DFT results

cubic antiperovskite Sr$_{3}$AsN(110) surface; r²SCAN+rVV10; ionization energy: 1.80 eV
MoS$_{2}$ monolayer with 3 Mo removed and 1 H added (configuration 516112); PBEsol; energy from the start: -2.77 eV